First-principles data

compound & space group & method & 300 K resistivity of 8-nm-wide square nanowires from r2SCAN, corrected for spin-orbit interaction where applicable [uOhm cm] & Drude relaxation time at room temperature (r2SCAN, with any spin-orbit correction) [fs] & Ziman resistivity ρ_e-ph at T = 77 K [uOhm cm] & Drude plasma frequency from r2SCAN, SOC-corrected where applicable [eV] & phonon-limited TCR at room temperature (r2SCAN, including any SOC correction) [% per K] & ratio of worst-direction to best-direction resistivity in r2SCAN, after any SOC correction \\
\hline
Y3As2S & Immm & r²SCAN & 32.3 & 15.6 & 2.20 & 4.32 & 0.371 & 1.06 \\